We ran r²SCAN on Bi4V2O11 in P-1 and found that its shortest V–O bond length is 1.66 Å and its shortest Bi–O bond length is 2.22 Å. When Cu3VTeS3 in R3m is calculated with r²SCAN, the shortest V–S bond length is 2.20 Å, the shortest Cu–S bond length is 2.27 Å and the shortest V–Te bond length is 2.55 Å.